HSE06 predicts that N_O near the Al$_{2}$O$_{3}$/GaN(0001) interface (in a-Al$_{2}$O$_{3}$, 1.1 Å from interface 1 with the Ga face (0001) of GaN, bonded to 2 Al and 1 Ga) (remark: one site in one model; one charge is only metastable; the glass itself may hold the carrier; includes a wider rearrangement of the stack; its depth differs with its charge; this method missed its lab check) has a transition level above valence band of GaN (+1/0) of -0.52 eV, a transition level below conduction band of GaN (+1/0) of 3.73 eV, a transition level above valence band of amorphous Al2O3 (+1/0) of 0.03 eV and a transition level below conduction band of amorphous Al2O3 (+1/0) of 5.41 eV.
HISS gives magnesium on the gallium site near the interface of Si$_{3}$N$_{4}$ on polar-face GaN (Si$_{3}$N$_{4}$/GaN interface 1, gallium-polar (0001) orientation of the GaN, 0.9 Å into the GaN) (remark: one site in one model; the same calculation in HSE06 missed its lab check) a transition level above valence band of GaN (0/-1) of 1.39 eV.
HISS predicts that a V_N–F complex near the Al$_{2}$SiO$_{5}$/GaN(0001) interface (Al$_{2}$SiO$_{5}$/GaN interface 2, nitrogen-polar (000-1) orientation of the GaN, 0.8 Å into the GaN) (remark: one site in one model; a metastable level in HSE06; includes a wider rearrangement of the stack; its depth differs with its charge; the same calculation in HSE06 missed its lab check) has a transition level above valence band of GaN (+1/0) of 1.53 eV.
r2SCAN gives V_Al near the Al$_{0.5}$Ga$_{0.5}$N/GaN(0001) interface, with the Al$_{0.5}$Ga$_{0.5}$N pseudomorphic (4.1 Å into Al$_{0.5}$Ga$_{0.5}$N off interface 1, where GaN presents its Ga face (0001) to Al$_{0.5}$Ga$_{0.5}$N, 4×N coordination) (remark: one site in one model; the same calculation in HSE06 missed its lab check) a transition level above valence band of GaN (0/-1) of 0.93 eV, a transition level above valence band of GaN (-1/-2) of 1.37 eV and a transition level above valence band of GaN (-2/-3) of 1.61 eV.
HSE06 predicts that a Ga vacancy near the interface between SiO$_{2}$ and GaN(1-100) (6.2 Å into the GaN from interface 2, site bonded to 4 N) (remark: one site in one model; this method missed its lab check) has a transition level above valence band of GaN (0/-1) of 1.41 eV, a transition level below conduction band of GaN (0/-1) of 1.80 eV, a transition level above valence band of amorphous SiO2 (0/-1) of 2.68 eV, a transition level below conduction band of amorphous SiO2 (0/-1) of 4.79 eV, a transition level above valence band of GaN (-1/-2) of 1.95 eV and a transition level below conduction band of GaN (-1/-2) of 1.27 eV.
HSE06 gives V_Ga near the interface of pseudomorphic Al$_{0.25}$Ga$_{0.75}$N on GaN(0001) (4.2 Å into Al$_{0.25}$Ga$_{0.75}$N off interface 1, where GaN presents its Ga face (0001) to Al$_{0.25}$Ga$_{0.75}$N, 4×N coordination) (remark: one site in one model; this method missed its lab check) a transition level above valence band of GaN (0/-1) of 1.40 eV, a transition level below conduction band of GaN (0/-1) of 1.81 eV, a transition level above valence band of Al0.25Ga0.75N (0/-1) of 1.58 eV, a transition level below conduction band of Al0.25Ga0.75N (0/-1) of 2.13 eV, a transition level above valence band of GaN (-1/-2) of 1.76 eV and a transition level below conduction band of GaN (-1/-2) of 1.45 eV.
r2SCAN predicts that an O vacancy near the interface of HfO2 on GaN(0001) (3.9 Å into the amorphous HfO2 from interface 2, the N face, (000-1), of GaN against HfO2, at a site bonded to 4 Hf) (remark: one site in one model; one charge is only metastable; the glass itself may hold the carrier; the defect moves or rebonds away from this site; a lower structure may be missing; the same calculation in HSE06 missed its lab check) has a transition level above valence band of GaN (+2/0) of 2.95 eV.